According to r²SCAN, H_i at the P-terminated core of the Lomer dislocation in cubic gallium phosphide (GaP) (F4̄3m, no. 216) (Burgers vector 1/2⟨110⟩, line along ⟨110⟩, glide plane (001), core structure: 5/7 ring, one defect per 15.4 Å of line) (remark: the crystal between the cell's cores is strongly sheared) has a d_NN(H), bulk, q = +1 of 1.42 Å and a net charge on the hydrogen atom from Löwdin population analysis, for the bulk defect with total charge +1 of -0.02 e.